Computed values

Q: What does MACE-MPA-0 (machine-learned potential) give for CoFe3Mo2 in P6_3/mmc?
A: The elastic stiffness c44 is 78.47 GPa, the isotropic Poisson ratio (VRH) is 0.301, the vL (polycrystal) is 5.866 km/s, the vt (polycrystal) is 3.132 km/s and the Debye temperature from elastic wave velocities is 451.9 K.

Q: What does SevenNet-l3i5 (machine-learned potential) give for Ca3In4O9 in R32?
A: The elastic stiffness c44 is 20.86 GPa, the isotropic Poisson ratio (VRH) is 0.357, the vL (polycrystal) is 5.742 km/s, the vt (polycrystal) is 2.708 km/s and the Debye temperature from elastic wave velocities is 373.8 K.

Task: estimate the PET-OMat-S (machine-learned potential) result for Ga3Co4Nb in I4/mmm.
Answer: elastic stiffness c44 95.13 GPa, isotropic Poisson ratio (VRH) 0.308, vL (polycrystal) 5.449 km/s, vt (polycrystal) 2.869 km/s and Debye temperature from elastic wave velocities 409.3 K

Q: What does MACE-MPA-0 (machine-learned potential) give for BaPbO2 in P4/mmm?
A: The elastic stiffness c44 is 33.53 GPa, the isotropic Poisson ratio (VRH) is 0.305, the vL (polycrystal) is 3.982 km/s, the vt (polycrystal) is 2.108 km/s and the Debye temperature from elastic wave velocities is 258.2 K.

Task: estimate the DFT-LDA result for Co3FeSc2 in R-3m (remark: doubtful).
Answer: elastic stiffness c44 59.50 GPa, magnetocrystalline anisotropy energy (MAE, easy axis positive) -0.060 meV/atom, magneto-crystalline anisotropy energy (MAE) per volume (positive values favour an easy axis) -0.771 MJ/m³, orbital moment m_orb of the most strongly magnetic element 0.040 μ_B, isotropic Poisson ratio (VRH) 0.324 and vL (polycrystal) 6.297 km/s

Q: What does PET-OMat-S (machine-learned potential) give for Pb2ReMnNd2 in P-4m2?
A: The elastic stiffness c44 is 6.31 GPa and the isotropic Poisson ratio (VRH) is 0.363.

Task: estimate the DFT (PBEsol) result for ZnPd2Ag in Fm-3m (Fm-3m starting geometry).
Answer: elastic stiffness c44 71.17 GPa and isotropic Poisson ratio (VRH) 0.416

Task: estimate the MACE-MPA-0+D3(BJ) (machine-learned potential) result for BiInOS2 in P4/nmm.
Answer: elastic stiffness c44 4.27 GPa and isotropic Poisson ratio (VRH) 0.390

Task: estimate the DFT (PBEsol) result for ordered Sn0.5Si6.5Pb in P-42m (in the SnGe2Si13 lattice).
Answer: elastic stiffness c44 50.36 GPa, isotropic Poisson ratio (VRH) 0.324, vL (polycrystal) 6.027 km/s, vt (polycrystal) 3.078 km/s and Debye temperature from elastic wave velocities 371.5 K

Q: What does EAM (force field) give for Cu8Co in I4/mmm?
A: The elastic stiffness c44 is 79.74 GPa, the isotropic Poisson ratio (VRH) is 0.332, the vL (polycrystal) is 4.763 km/s, the vt (polycrystal) is 2.391 km/s and the Debye temperature from elastic wave velocities is 351.2 K.

Task: estimate the PET-OMAD-S (machine-learned potential) result for SnCdZn2Ca2Ba in R3m.
Answer: elastic stiffness c44 17.69 GPa, isotropic Poisson ratio (VRH) 0.265, vL (polycrystal) 3.308 km/s, vt (polycrystal) 1.872 km/s and Debye temperature from elastic wave velocities 204.0 K

Q: What does EAM (force field) give for Ni3Pt2Pd3 in R3m?
A: The elastic stiffness c44 is 49.88 GPa, the isotropic Poisson ratio (VRH) is 0.365, the vL (polycrystal) is 4.411 km/s, the vt (polycrystal) is 2.036 km/s and the Debye temperature from elastic wave velocities is 287.6 K.

Q: What does SevenNet-l3i5 (machine-learned potential) give for In3Ga2As2Sb3 in R3m?
A: The elastic stiffness c44 is 14.54 GPa, the isotropic Poisson ratio (VRH) is 0.332, the hardness (Vickers, empirical estimate) is 2.305 GPa, the vL (polycrystal) is 3.388 km/s, the vt (polycrystal) is 1.700 km/s and the Debye temperature from elastic wave velocities is 179.9 K.

Q: What does PET-OMAD-S (machine-learned potential) give for Ga3N2As in I-4m2?
A: The elastic stiffness c44 is 77.70 GPa, the isotropic Poisson ratio (VRH) is 0.316, the hardness (Vickers, empirical estimate) is 7.812 GPa, the vL (polycrystal) is 5.686 km/s, the vt (polycrystal) is 2.951 km/s and the Debye temperature from elastic wave velocities is 402.9 K.

Q: What does PET-OMat-S (machine-learned potential) give for ordered Mg0.8Hg0.2Se in I4/mmm?
A: The elastic stiffness c44 is 29.66 GPa, the isotropic Poisson ratio (VRH) is 0.261, the vL (polycrystal) is 4.368 km/s, the vt (polycrystal) is 2.486 km/s and the Debye temperature from elastic wave velocities is 293.9 K.

Q: What does DFT (PBEsol) give for PdS (palladium monosulfide) in P6_3/mmc?
A: The elastic stiffness c44 is 3.09 GPa.